First-principles data

* sodium lithium nitride (Na<sub>2</sub>LiN<sub>9</sub>) [C2/m]: r2SCAN frequency of the lowest Γ-point optical mode (negative values denote imaginary frequencies) 81.33 cm⁻¹, mean high-frequency relative permittivity 2.448, orientationally averaged refractive index in the long-wavelength limit 1.565
* gallium aluminum nitride (Ga<sub>2</sub>Al<sub>3</sub>N<sub>5</sub>) [Imm2]: r2SCAN D<sub>calc</sub> 4.461 g cm⁻³, average nearest-neighbour interatomic distance 1.898 angstrom, lattice parameter a 3.126 angstrom, b 15.64 angstrom, unit cell dimension c 4.422 angstrom, N-site bond length averaged over the 4 nearest neighbours 1.915 angstrom